* (110) Ni5Cu surface (No. 123), 3.5 Å thick: r2SCAN (remark: doubtful) degree of spin polarisation around EF -68.29 %
* (110) FePd2Cu surface (No. 123), 7.7 Å thick: PBEsol (remark: doubtful) degree of spin polarisation around EF -57.25 %
* ScCoCuSn (No. 216), neutral Co-on-Cu antisite (Co_Cu), 32 atoms per supercell: r2SCAN+rVV10 degree of spin polarisation around EF -47.50 %, total spin moment ms of the cell 12.12 μ_B, max. atomic spin moment ms 1.570 μ_B
* MgV2Ga4 (No. 139), Zr-for-vanadium substitution (Zr_V), site fraction 1/8: r2SCAN (remark: doubtful) degree of spin polarisation around EF -10.87 %, total spin moment ms of the cell 0.687 μ_B, max. atomic spin moment ms 2.129 μ_B
* Ag4Cu4PO5 (No. 5), two dopants in close proximity: HSE06 degree of spin polarisation around EF -26.21 %, max. atomic spin moment ms 0.720 μ_B
* CsNi2F6 (I41/amd), neutral F vacancy, 36-atom cell: HSE06 degree of spin polarisation around EF 99.98 %, total spin moment ms of the cell 13 μ_B
* Heusler NbCo2Al (Fm-3m): GAM (remark: doubtful: the average over energy may be far from the value at the Fermi level itself, and can even change the other way) degree of spin polarisation around EF 34.36 %
* Ti6Bi2N, (0001)-oriented film, around 14 Å in thickness, indices relative to the ordered structure's axes, outermost Bi exchanged for Sb: r2SCAN degree of spin polarisation around EF 7.39 %, max. atomic spin moment ms 0.902 μ_B
* RuPd7 (Fm-3m), Mo substituting for Ru, 1 in 4: HSE06 degree of spin polarisation around EF -69.20 %
* MnAuCuAl (F-43m), (110) surface, 8.6 Å film: TASK (remark: doubtful) degree of spin polarisation around EF -13.41 %
* Mn5Ga6 (Immm), (001) surface, 5.9 Å film: HSE12 (remark: doubtful) degree of spin polarisation around EF -19.82 %
* L12 MnPt3 (No. 221), Nb-for-Mn substitution (Nb_Mn), site fraction 1/8: PBEsol degree of spin polarisation around EF 33.25 %, total spin moment ms of the cell 29.73 μ_B, max. atomic spin moment ms 3.802 μ_B